First-principles data

formula; symmetry; system; theory; remark; result; lab value
titanium carbide (Ti7C6); P-1; (11-4) face; DFT (r2SCAN); -; γ_surf 1.97 J/m²; -
technetium hydride (Tc3H); P6_3/mmc; -; DFT (PBEsol); -; magnetic moment per atom 0.00 μB/atom; -
manganese aluminum silicide (MnAl2Si); P6_3/mmc; (21-30) face; DFT (r2SCAN); -; vacuum work function 4.43 eV; -
MnTi2O5; C2/c; -; DFT (r2SCAN); -; "largest local moment 4.07 μB; spontaneous magnetization 0.00 T; energy of the lowest non-ferromagnetic order relative to the ferromagnetic state -22 meV per magnetic atom"; -
ditantalum boride; I4/m; -; DFT (r2SCAN); -; bulk modulus B0 258 GPa; -
CaY12Zr2TcO24; R-3; -; DFT (r2SCAN); -; bulk modulus B0 148 GPa; -
calcium tin arsenide (CaSnAs); P4/nmm; -; r2SCAN+rVV10, harmonic; -; "min ω_opt(Γ) (r2SCAN, < 0 if imaginary) 39 1/cm; highest optical phonon frequency at the Gamma point calculated with r2SCAN without LO/TO splitting 241 1/cm; r2SCAN minimum phonon frequency ω_min over cell-doubling modes (< 0 if imaginary) 28 1/cm; frequency of the leading phonon instability in r²SCAN (negative, 0 if no mode is unstable) 0 1/cm; ω_max (r2SCAN) 246 1/cm; r²SCAN mean phonon frequency 133 1/cm"; -
copper molybdenum oxide (CuMo2O6); Amm2; -; r2SCAN+U; -; ΔHf -1.64 eV per atom; -
copper niobium oxide (CuNbO3); C2/m; -; DFT (r2SCAN); -; ΔHf -2.13 eV per atom; -
V-Pd compound V2Pd; Fmmm; -; DFT (r2SCAN); -; "density ρ 8.38 g/cm3; energy relative to competing phases 42 meV/atom; cohesive energy 4.62 eV per atom; density of states at the Fermi energy 0.97 per eV per atom"; -
strontium nickelate; Pnma; -; r2SCAN+rVV10; -; bulk modulus B0 102 GPa; -
Bi2Zr6N5; R-3m; -; r2SCAN+rVV10; -; "shear modulus μ 57 GPa; Young's modulus 146 GPa"; -
YHf2Zr10C8O8; R-3m; -; DFT (r2SCAN); -; V/N 13.9 A^3/atom; -
BaPtSb; P63/mmc; (10-13) surface; DFT (r2SCAN); -; vacuum work function 3.15 eV; -
Zr2Si2SbTe; P4mm; -; DFT (r2SCAN); -; "Wulff shape elongation 1; flatness of the crystal's equilibrium form 2.66; Wulff area fraction of the main facet family 55 %; surface energy weighted by Wulff facet area fractions 0.69 J/m²; ΔEf (5 nm particle) -0.589 eV per atom; Wulff crystal sphericity 0.77"; -
MgAuIn; F-43m; (110) surface; DFT (PBEsol); -; γ_surf 0.88 J/m²; -
LiIn5Se4S4; P-42m; neutral vacancy on the indium sublattice (V_{In}), In-rich; r2SCAN+rVV10; -; formation energy E_f 3.44 eV; -
Zn4GaSbSe8; P-4; -; hybrid DFT (HSE06); -; computed band-gap energy 0.83 eV; -
LiLa3SiS7; P6_3; -; hybrid DFT (HSE06); -; "computed minimum direct energy gap 2.92 eV; density ρ 4.19 g/cm3; energy relative to competing phases -29 meV/atom"; density 4.218 g/cm³ (hexagonal, calculated from lattice parameters)
magnesium cadmium beryllium sulfide (MgCdBe2S4); P2_1; carriers: electrons; hybrid DFT (HSE06); -; "HSE06 electron effective mass along the lightest direction 0.29 m_0; effective mass m* of electrons along the axis of largest mass from the HSE06 hybrid functional 0.45 m_0; assured electron density-of-states effective mass (HSE06) 0.35 m_0; Nv*K* (electrons, HSE06) 0.9; assured Nv*K* for electrons (HSE06) 0.9; min[E_CB2(k) − E_CB1(k)] for k near the CBM (HSE06) 0.42 eV"; -
PdSbAs; P2_13; -; DFT (r2SCAN); -; magnetic moment per atom 0.00 μB/atom; -
LiFeGeO4; Pnma; -; r2SCAN+U; -; computed minimum direct energy gap 2.94 eV; -
Hf-W-Os compound Hf2W3Os; R-3m; -; DFT (r2SCAN); -; "density ρ 17.13 g/cm3; cohesive energy 7.71 eV per atom; density of states at the Fermi energy 0.611 per eV per atom"; -
Ba2(SO4)2·H2O; P3_1; -; a search for surface states (r2SCAN); may differ on a face or cut of like energy; "computed extension of empty surface states into the gap from the conduction band edge 0.17 eV; computed extent of occupied surface states into the band gap 0.35 eV; computed combined extension of occupied and unoccupied surface states into the gap 0.52 eV"; -
strontium ruthenium oxide (SrRuO4); I4_1/amd; -; hybrid DFT (HSE06); -; computed band-gap energy 2.49 eV; -
Gd8Si4O19; P1; -; hybrid DFT (HSE06); -; computed E_gap with SO coupling 4.04 eV; -
niobium sulfide (Nb2S3); Pc; (100) face; DFT (r2SCAN); -; γ_surf 0.06 J/m²; -
Hf-Sn compound Hf3Sn; P6_3/mmc; (10-10) face; DFT (PBEsol); -; vacuum work function 4.12 eV; -
tin telluride; P2_13; -; r2SCAN+rVV10; -; bulk modulus B0 22 GPa; SnTe (cubic, Fm-3m): bulk modulus 45.7 GPa (single crystal, 80 K, from single-crystal elastic constants)
Y12Nb3MoO27N; P1; -; hybrid DFT (HSE06); -; "computed E_gap with SO coupling 2.18 eV; density ρ 5.38 g/cm3; energy relative to competing phases 73 meV/atom"; -
Bi9AuNb4W4O36; Pm; -; DFT (r2SCAN); -; computed band-gap energy 1.19 eV; -
Fe-Ir-Al compound FeIrAl2; I4/mmm; -; DFT (r2SCAN); -; computed band-gap energy 0.00 eV; -